Simulation summary

[Hf(C2H4NO2)(OH)4]⁻ in aqueous solution (octahedral, singlet, ligand bound by 1 amine N and 1 carboxyl O; ligand, in any protonation state: glycinate) was studied in B3LYP-D4/C-PCM with 12 explicit outer waters, where its average Hf–O bond distance for coordinated carboxy groups equals 2.221 Å, its mean hafnium–amine nitrogen bond length equals 2.390 Å, its ⟨r(Hf–OOH)⟩ equals 2.064 Å, its no. of H-bonds donated to outer H₂O equals 5 and its hydrogen-bond number NHB (donor: outer waters, acceptor: solute) equals 9.